With HSE06 at r²SCAN's lattice, we obtain for the vacancy–N complex (VO–NO) in cuprous oxide (Cu₂O) in Pn3̄m (charge state -1, Cs symmetry, close to C3v) (remark: the structure may be metastable in r2SCAN) a mean separation of the defect's nitrogen atom from 4 neighbouring copper atoms of 1.808 Å.